Calculations on B6O (R-3m) (at 4 GPa) with PET-MAD-S 1.6 (machine-learned potential) yield an average lattice thermal conductivity at 300 K of 152.5 W m⁻¹ K⁻¹, a phonon thermal conductivity κ$_{ph}$ in the plane normal to c at 300 K of 166.5 W m⁻¹ K⁻¹, a phonon thermal conductivity along the c-axis at 300 K of 124.5 W m⁻¹ K⁻¹ and an average lattice thermal conductivity of the isotopically pure crystal at 300 K of 174.3 W m⁻¹ K⁻¹.

Calculations on Ca$_3$MgO$_4$ (No. 47) with r2SCAN+D4 (remark: doubtful: it includes the strain energy of another functional's geometry) yield an E$_f$ of -3.14 eV/atom.